Computed values

2H-ScCuO2 [P63/mmc], +1.2% shear strain between [1-100] and [11-20]
functional: r2SCAN meta-GGA
elastic strain energy: 0.438 meV atom⁻¹
tangential stress: 0.908 GPa